DFT results

BiLa3O4Br4 (space group Pmm2) was studied in r²SCAN+rVV10, where its net magnetic moment equals 0.00 μB/atom.
UO5S (space group P21/m) was studied in DFT (r2SCAN), where its net magnetic moment equals 0.00 μB/atom.